DFT results

crystal; symmetry; case; theory; remark; ionization potential [eV]
S3Sb4Te3; #8; sheet, thickness 1 layer; PBE+D3(BJ); doubtful; 5.81
CdHgTe2; R3m; (11-20) surface, 9.4 Å film; DFT (LDA); -; 5.34